Relaxed structures from a DFT study of Si3Ge (P-4m2) with C on 1.04% of the Si sites (3.8×10²⁰ cm⁻³); ordered alloy, periodic array of neutral dopants, site beside 4 Si, at the undoped r2SCAN lattice

They can include metastable forms, forms that only their symmetry keeps from distorting, and reference structures, such as a clean host or a free molecule. Many lattices were held, and may come from another functional.

A doped cell (1 C, 32 Ge and 95 Si atoms), relaxed in r2SCAN on the undoped crystal's lattice:
128
Lattice="7.7711 7.7711 10.9852 7.7711 -7.7711 -10.9852 -7.7711 7.7711 -10.9852" pbc="T T T"
Si -1.849 1.943 -19.215
Si 1.943 0.272 -18.067
Ge 3.882 -3.88 -16.48
Ge 0.042 0.048 -16.54
Ge 0.042 3.837 -16.54
Si 3.866 -1.92 -15.105
Si -0.006 1.943 -15.077
Si 3.891 1.943 -15.077
Si 1.943 -1.939 -13.736
Si 1.943 1.943 -13.736
Si 5.851 -3.905 -12.358
Si 1.943 0.002 -12.388
Si 5.83 -0.002 -12.387
Si -1.944 3.887 -12.387
Si 1.943 3.883 -12.388
Si 5.83 3.887 -12.387
Ge 3.891 -3.889 -10.983
Ge -0.001 0 -10.985
Ge 3.887 0 -10.985
Ge -0.001 3.886 -10.985
Ge 3.887 3.886 -10.985
Ge -7.723 7.813 -10.923
Ge -3.934 7.813 -10.923
Si 3.887 -1.944 -9.582
Si 7.775 -1.944 -9.585
Si -0.001 1.943 -9.581
Si 3.886 1.943 -9.581
Si 7.774 1.943 -9.582
Si -3.89 5.83 -9.585
Si -0.002 5.829 -9.582
Si 3.887 5.829 -9.582
Si 7.775 5.83 -9.585
Si 8.043 -5.828 -9.396
Si 5.832 -1.946 -8.239
Si 1.943 1.943 -8.239
Si 5.831 1.943 -8.239
Si 9.714 1.943 -8.235
Si -1.946 5.832 -8.239
Si 1.943 5.831 -8.239
Si 5.832 5.832 -8.239
Si -5.828 5.922 -8.248
Si -2.036 9.714 -8.23
Si 9.714 -4.158 -7.082
Si 5.83 -3.89 -6.892
Si 1.943 -0.001 -6.897
Si 5.829 -0.002 -6.896
Si 9.714 -0.047 -6.9
Si -1.944 3.887 -6.896
Si 1.943 3.886 -6.897
Si 5.829 3.887 -6.896
Si 9.714 3.932 -6.9
Si -1.944 7.775 -6.892
Si 1.943 7.774 -6.896
Si 5.83 7.775 -6.892
Ge -3.928 7.819 -5.555
Ge -3.928 11.608 -5.555
Ge 0 -0.001 -5.493
Ge 3.886 -0.001 -5.493
Ge 7.774 -0.005 -5.495
Ge 11.653 -0.005 -5.495
Ge 0 3.887 -5.493
Ge 3.886 3.887 -5.493
Ge 7.774 3.891 -5.495
Ge 0 7.774 -5.493
Ge 3.886 7.774 -5.493
Ge 0 11.654 -5.493
Ge 3.886 11.654 -5.493
Si 7.79 -1.966 -4.12
Si 11.638 -1.966 -4.12
Si 3.887 -1.944 -4.091
Si 0.002 1.943 -4.09
Si 3.883 1.943 -4.09
Si 7.772 1.943 -4.089
Si 11.656 1.943 -4.089
Si -0.002 5.83 -4.091
Si 3.887 5.83 -4.091
Si 7.79 5.851 -4.12
Si 0.001 9.714 -4.089
Si 3.884 9.714 -4.089
Si 9.714 -1.947 -2.751
Si 5.829 -1.942 -2.746
Si -1.939 1.943 -2.742
Si 1.943 1.943 -2.741
Si 5.824 1.943 -2.742
Si 9.714 1.943 -2.746
Si -1.943 5.828 -2.746
Si 1.943 5.832 -2.749
Si 5.829 5.828 -2.746
Si -1.939 9.714 -2.744
Si 1.943 9.714 -2.746
Si 5.825 9.714 -2.744
Si 1.943 -0.006 -1.401
Si 5.805 0.019 -1.373
Si 9.714 0.001 -1.403
Si 13.622 0.019 -1.373
Si 1.943 3.891 -1.401
Si 5.805 3.866 -1.373
Si 9.714 3.885 -1.403
Si 1.943 7.772 -1.404
Si 5.827 7.769 -1.402
Si 1.943 11.655 -1.404
Ge 7.766 0.003 0.002
Ge 11.662 0.003 0.002
Ge 7.766 3.882 0.002
Ge 0.003 7.771 0.001
Ge 3.883 7.771 0.001
Ge 0.003 11.657 0.001
Ge 3.883 11.657 0.001
Ge 0.048 3.843 0.062
Ge 3.837 3.843 0.062
Si 7.724 1.943 1.407
Si 11.703 1.943 1.407
Si 3.881 5.827 1.4
Si 7.769 5.827 1.403
Si 3.883 9.714 1.404
Si 3.613 1.943 1.589
C 1.943 1.943 2.746
Si 9.714 1.943 2.743
Si 1.943 5.735 2.737
Si 5.825 5.825 2.746
Si 9.714 5.826 2.746
Si 5.826 9.714 2.746
Si 5.827 3.881 4.093
Si 9.714 3.883 4.089
Si 5.827 7.769 4.089
Si 7.769 5.827 6.894
Si 5.828 5.829 8.239
Si 9.714 5.825 8.236

A doped cell (1 C, 32 Ge and 95 Si atoms), relaxed in r2SCAN on the undoped crystal's lattice:
128
Lattice="7.7711 7.7711 10.9852 7.7711 -7.7711 -10.9852 -7.7711 7.7711 -10.9852" pbc="T T T"
Si 1.892 0.038 -17.941
Ge 3.861 0.018 -16.51
Si 3.886 -1.941 -15.078
Si 0 1.943 -15.082
Si 3.88 1.943 -15.083
Si 1.945 -1.944 -13.731
Si -1.94 1.943 -13.733
Si 1.94 1.943 -13.733
Si 1.943 -0.001 -12.388
Si 5.829 -0.003 -12.388
Si -1.943 3.886 -12.388
Si 1.943 3.886 -12.388
Si 5.829 3.889 -12.388
Si 5.86 -3.928 -12.331
Ge 0 0 -10.985
Ge 3.886 -0.003 -10.984
Ge -3.886 3.889 -10.984
Ge 0 3.885 -10.985
Ge 3.886 3.889 -10.984
Ge 7.771 -7.546 -10.809
Ge 7.771 -4.111 -10.809
Si 7.771 -2.007 -9.569
Si 3.89 -1.947 -9.582
Si 0 1.943 -9.581
Si 3.887 1.943 -9.583
Si 7.771 1.943 -9.585
Si -3.89 5.833 -9.582
Si 0 5.828 -9.582
Si 3.89 5.833 -9.582
Si 7.771 5.893 -9.569
C 7.771 -5.828 -9.544
Si 6.108 -5.828 -8.42
Si 9.434 -5.828 -8.42
Si 1.945 -1.943 -8.24
Si 5.831 -1.942 -8.233
Si 9.711 -1.942 -8.233
Si -1.944 1.943 -8.239
Si 1.944 1.943 -8.239
Si 5.829 1.943 -8.24
Si -1.945 5.829 -8.24
Si 1.945 5.829 -8.24
Si 5.831 5.827 -8.233
Si 9.711 5.827 -8.233
Si 5.88 -3.924 -6.956
Si 9.663 -3.924 -6.956
Si 5.88 7.809 -6.956
Si 1.943 0 -6.894
Si 5.828 0.002 -6.892
Si 9.714 0.002 -6.892
Si -1.943 3.886 -6.894
Si 1.943 3.886 -6.894
Si 5.828 3.883 -6.892
Si 9.714 3.883 -6.892
Si -1.949 7.774 -6.9
Si 1.949 7.774 -6.9
Ge 3.91 -3.904 -5.525
Ge 7.771 -3.876 -5.492
Ge 11.632 -3.904 -5.525
Ge 0 0.001 -5.49
Ge 3.885 0.002 -5.49
Ge 7.771 0.001 -5.492
Ge -3.885 3.884 -5.49
Ge 0 3.884 -5.49
Ge 3.885 3.884 -5.49
Ge 7.771 3.885 -5.492
Ge 0 7.774 -5.496
Ge 3.91 7.789 -5.525
Ge 7.771 7.761 -5.492
Si 3.885 -1.944 -4.092
Si 7.771 -1.938 -4.086
Si 11.658 -1.944 -4.092
Si 0 1.943 -4.083
Si 3.887 1.943 -4.086
Si 7.771 1.943 -4.091
Si 11.655 1.943 -4.086
Si 0 5.829 -4.088
Si 3.885 5.83 -4.092
Si 7.771 5.824 -4.086
Si 0 9.714 -4.091
Si 3.892 9.714 -4.098
Si -1.944 9.714 -2.751
Si 1.944 9.714 -2.751
Si 1.924 -1.924 -2.721
Si 5.826 -1.942 -2.746
Si 9.716 -1.942 -2.746
Si 1.945 1.943 -2.74
Si 5.831 1.943 -2.746
Si 9.711 1.943 -2.746
Si 13.597 1.943 -2.74
Si -1.924 5.81 -2.721
Si 1.924 5.81 -2.721
Si 5.826 5.827 -2.746
Si 5.829 0.001 -1.402
Si 9.713 0.001 -1.402
Si 5.829 3.884 -1.402
Si 9.713 3.884 -1.402
Si 1.942 7.768 -1.402
Si 5.828 7.77 -1.403
Si 1.942 11.66 -1.402
Si 1.911 0.042 -1.346
Si 13.631 0.042 -1.346
Si 1.911 3.843 -1.346
Ge 3.887 0.007 -0.001
Ge 7.771 0 0.002
Ge 11.655 0.007 -0.001
Ge 3.887 3.879 -0.001
Ge 7.771 3.885 0.002
Ge 11.655 3.879 -0.001
Ge 0 7.736 0
Ge 3.885 7.768 0.001
Ge 0 11.692 0
Si 3.784 1.943 1.401
Si 7.771 1.943 1.405
Si 11.758 1.943 1.401
Si 3.881 5.824 1.403
Si 7.771 5.828 1.403
Si 3.884 9.714 1.402
Si 5.782 1.943 2.74
Si 9.761 1.943 2.74
Si 5.826 5.828 2.745
Si 1.942 9.714 2.746
Si 5.822 3.882 4.085
Si 9.72 3.882 4.085
Si 5.828 7.771 4.091
Ge 7.771 3.883 5.489
Ge 3.886 7.773 5.495
Si 7.771 5.828 6.897
Si 5.847 5.847 8.265
